DFT results

Compound  Space group  Method  Wavelength (dip in reflectance) [nm]  Reflectance (dip in reflectance) [%]
NiPdSb  P4/nmm, tetragonal  r²SCAN  470  40